Calculated properties

the reaction Si2H6* → SiH3SiH2* + H* on Si-terminated Mo3Si(110) precovered with 3.7 N(CH3)2 per nm², 1.35 nm² cell by rev-vdW-DF2 (remark: this method missed its lab check on clean surfaces' barriers; the saddle has no imaginary mode on a rigid slab; the layer rearranges into a higher form than its reference, and a lower one may exist; the search may have missed a lower arrangement of the layer) → energy of the transition state relative to the gas-phase reactant -1.27 eV, energy of the transition state less that on the clean surface, both relative to the gas 0.12 eV
Ru(acac)2(CO)<sub>2</sub>* → Ru(acac)(CO)<sub>2</sub>* + acac* on Ru(0001)/O (7.5 O per nm²), 1.59 nm² cell, acac: acetylacetonate by rev-vdW-DF2 (remark: this method missed its lab check on clean surfaces' barriers; any barrier to entering the layer is left out; only an estimate, as no saddle converged) → energy of the transition state relative to the gas-phase reactant -1.08 eV
the reaction CH3CH2OH* → CH3CH2O* + H* on Ir(111) precovered with 2.5 Me-amd per nm², 1.61 nm² cell, Me-amd: N,N'-dimethylacetamidinate by optB88-vdW//rev-vdW-DF2 (remark: the same calculation in rev-vdW-DF2 missed its lab check on clean surfaces' barriers; any barrier to entering the layer is left out) → energy of the transition state relative to the gas-phase reactant -0.21 eV
surface reaction CH<sub>3</sub>CH(CH<sub>3</sub>)OH_ads → CH<sub>3</sub>CH(CH<sub>3</sub>)O_ads + H_ads on Mo(110) with 1.7 × 10¹⁴ cm⁻² of preadsorbed C<sub>6</sub>H<sub>6</sub>, slab area 1.75 × 10⁻¹⁴ cm² per cell by optB88-vdW//rev-vdW-DF2 (remark: the same calculation in rev-vdW-DF2 missed its lab check on clean surfaces' barriers; any barrier to entering the layer is left out) → energy of the transition state relative to the gas-phase reactant -0.73 eV
SiH<sub>4</sub>(ads) → SiH<sub>3</sub>(ads) + H(ads) on Si-terminated NbSi<sub>2</sub>(10-12), CH<sub>3</sub>-precovered at 7.8 nm⁻², slab area 1.53 × 10⁻¹⁴ cm² per cell by RPBE//rev-vdW-DF2 (remark: the surface itself rearranges; the layer rearranges into a higher form than its reference, and a lower one may exist; may include a further rebuilding of the surface; any barrier to entering the layer is left out) → energy of the transition state relative to the gas-phase reactant 0.64 eV
fragmentation of surface-bound CoH(PF<sub>3</sub>)<sub>4</sub> into surface-bound CoH(PF<sub>3</sub>)<sub>3</sub> and PF<sub>3</sub> on silicon-terminated CoSi<sub>2</sub>(111) with 16.1 predeposited silicon atoms per square nanometer, slab area 1.49 × 10⁻¹⁴ cm² per cell by RPBE//rev-vdW-DF2 (remark: the barrier may be too high, as the path starts above the reactants' lowest state; the saddle is mainly another motion than the bond's breaking) → energy of the transition state relative to the gas-phase reactant 1.86 eV, energy of the transition state less that on the clean surface, both relative to the gas -0.21 eV
SiCl<sub>2</sub>I<sub>2</sub>* → SiClI<sub>2</sub>* + Cl* on the Si-terminated Mo<sub>5</sub>Si<sub>3</sub>(110) surface by RPBE//rev-vdW-DF2 (remark: DFT didn't follow the whole path) → energy of the transition state relative to the gas-phase reactant 0.46 eV
reaction AlH2(EtCp)* → AlH(EtCp)* + H* on Al-terminated Ni2Al3(10-11) by r2SCAN+rVV10//rev-vdW-DF2 (remark: the same calculation in rev-vdW-DF2 missed its lab check) → energy of the transition state relative to the gas-phase reactant -2.25 eV
surface reaction Ni(CH<sub>2</sub>CHCH<sub>2</sub>)<sub>2</sub>* → Ni(CH<sub>2</sub>CHCH<sub>2</sub>)(CH<sub>2</sub>CCH<sub>2</sub>)* + H* on the (100) face of δ-Ni<sub>2</sub>Si (lattice axes ordered b < a < c) with Ni termination and 22.9 preadsorbed Ni per nm², slab area 1.05 × 10⁻¹⁴ cm² per cell by r2SCAN+rVV10//rev-vdW-DF2 (remark: the same calculation in rev-vdW-DF2 missed its lab check on clean surfaces' barriers; may include the slab's own magnetism; the program warned about an electronic state; only an estimate, as no saddle converged) → energy of the transition state relative to the gas-phase reactant -2.87 eV
the reaction Ti(CH3)2Cp2* → Ti(cyclo[CCHCHCHCH])(CH3)2(Cp)* + H* on Si-terminated C54-TiSi2(111) precovered with 13.2 H per nm², 1.82 nm² cell by rev-vdW-DF2 (remark: this method missed its lab check on clean surfaces' barriers; the layer has a lower arrangement that the search missed; the surface itself rearranges; counts from the reactant's rearranged layer; the top may be too high, as its layer is in a higher form than the reactant's; the search may have missed a lower arrangement of the layer; may include a further rebuilding of the surface) → energy of the transition state relative to the gas-phase reactant 1.00 eV, energy of the transition state less that on the clean surface, both relative to the gas 0.70 eV
reaction Sc(Me-amd)Cp2* → Sc(Me-amd)(Cp)* + (Cp)* on Sc/Si-terminated ScSi(010) (axes c < a < b), Me-amd: N,N'-dimethylacetamidinate by rev-vdW-DF2 (remark: this method missed its lab check) → energy of the transition state relative to the gas-phase reactant -2.52 eV
reaction Rh(cod)(Cp)* → Rh(Cp)* + cod* on Rh(211) precovered with 1.1 (Cp) per nm², 1.78 nm² cell, cod: 1,5-cyclooctadiene by optB88-vdW//rev-vdW-DF2 (remark: the same calculation in rev-vdW-DF2 missed its lab check on clean surfaces' barriers; DFT didn't follow the whole path) → energy of the transition state relative to the gas-phase reactant -2.09 eV
reaction TiCpCl3* → TiCl3* + (Cp)* on Al-terminated γ-TiAl(110) precovered with 7.3 Cl per nm², slab area 1.37 × 10⁻¹⁴ cm² per cell by r2SCAN+rVV10//rev-vdW-DF2 (remark: the same calculation in rev-vdW-DF2 missed its lab check on clean surfaces' barriers; the surface itself rearranges; the energy of spin polarization is rev-vdW-DF2's; the program warned about an electronic state; counts from the reactant's rearranged layer; the search may have missed a lower arrangement of the layer; may include a further rebuilding of the surface; the layer is metastable; a lower path may have been missed; only an estimate, as no saddle converged; the slab's lower magnetic state isn't used) → energy of the transition state relative to the gas-phase reactant 1.45 eV
reaction SiH3Cl* → SiH2Cl* + H* on Si-terminated IrSi(011) (axes b < a < c) precovered with 4.4 PF3 per nm², slab area 1.57 × 10⁻¹⁴ cm² per cell by r2SCAN+rVV10//rev-vdW-DF2 (remark: the same calculation in rev-vdW-DF2 missed its lab check on clean surfaces' barriers; any barrier to entering the layer is left out) → energy of the transition state relative to the gas-phase reactant -0.27 eV
Al(CH<sub>3</sub>)<sub>2</sub>Cl(ads) → Al(CH<sub>3</sub>)<sub>2</sub>(ads) + Cl(ads) on Al-terminated RuAl(100), PF<sub>3</sub>-precovered at 1.9 nm⁻², slab area 1.07 × 10⁻¹⁴ cm² per cell by optB88-vdW//rev-vdW-DF2 (remark: the same calculation in rev-vdW-DF2 missed its lab check on clean surfaces' barriers) → energy of the transition state relative to the gas-phase reactant -1.58 eV, energy of the transition state less that on the clean surface, both relative to the gas -0.31 eV
Cu(dmap)2* → Cu(CH<sub>3</sub>N(CH<sub>3</sub>)CH<sub>2</sub>CH(CH<sub>2</sub>)O)(dmap)* + H* on the Al-terminated θ-CuAl<sub>2</sub>(001) slab precovered with 2.7 adsorbed CH<sub>3</sub>CH(CH<sub>2</sub>)CH<sub>3</sub> per nm², 1.83 nm² cell, dmap: 1-dimethylamino-2-propoxide by rev-vdW-DF2 (remark: this method missed its lab check on clean surfaces' barriers; the surface itself rearranges; the layer rearranges into a higher form than its reference, and a lower one may exist; the search may have missed a lower arrangement of the layer; any barrier to entering the layer is left out) → energy of the transition state relative to the gas-phase reactant -2.30 eV
surface reaction SiH<sub>3</sub>CH<sub>3</sub>* → SiH<sub>2</sub>CH<sub>3</sub>* + H* over MnP-structured RhSi(011), Si-terminated, axes b < a < c, with a preadsorbed F density of 10.1 per nm², slab area 1.58 × 10⁻¹⁴ cm² per cell by r2SCAN+rVV10//rev-vdW-DF2 (remark: the same calculation in rev-vdW-DF2 missed its lab check on clean surfaces' barriers; the layer has a lower arrangement that the search missed; the surface itself rearranges; counts from the reactant's rearranged layer; may include a further rebuilding of the surface; the barrier may be too low, as DFT didn't follow the whole path; any barrier to entering the layer is left out) → energy of the transition state relative to the gas-phase reactant -0.76 eV
the reaction SiH3N(CH3)2* → SiH2N(CH3)2* + H* on Ni/Si-terminated NiSi(111) precovered with 7.8 Ni per nm², 1.16 nm² cell by optB88-vdW//rev-vdW-DF2 (remark: the same calculation in rev-vdW-DF2 missed its lab check on clean surfaces' barriers) → energy of the transition state relative to the gas-phase reactant -2.22 eV
SiH<sub>3</sub>N(CH<sub>3</sub>)<sub>2</sub>(ad) → SiH<sub>2</sub>N(CH<sub>3</sub>)<sub>2</sub>(ad) + H(ad) on Co/Si-terminated CoSi(100) precovered with CO at 3.4 × 10¹⁴ cm⁻², slab area 1.17 × 10⁻¹⁴ cm² per cell by optB88-vdW//rev-vdW-DF2 (remark: the same calculation in rev-vdW-DF2 missed its lab check on clean surfaces' barriers) → energy of the transition state relative to the gas-phase reactant -2.07 eV
AlCl* → Al* + Cl* step on Al/Rh-terminated RhAl(110) carrying a preadsorbed phosphorus density of 7.9 per nm², slab area 1.01 × 10⁻¹⁴ cm² per cell by RPBE//rev-vdW-DF2 (remark: the layer has a lower arrangement that the search missed; the barrier may be too high, as the path starts above the reactants' lowest state; the surface itself rearranges; counts from the reactant's rearranged layer; the top may be too high, as its layer is in a higher form than the reactant's; the search may have missed a lower arrangement of the layer) → energy of the transition state relative to the gas-phase reactant 0.58 eV, energy of the transition state less that on the clean surface, both relative to the gas 1.98 eV